Ni₃In in Pm3̄m, sheared by +3% between the [001] and [110] axes; HSE06; electronic density of states near the Fermi level (within about 0.2 eV) 0.319 states/eV per atom; spin polarization near the Fermi level -4.51 %; largest on-site spin moment 0.576 μB; energy relative to the unstrained structure 3.724 meV per atom; τ_shear 3.002 GPa
Ti₄VIn₃ in I4/mmm; r2SCAN+SOC; computed band gap Eg 0.00 eV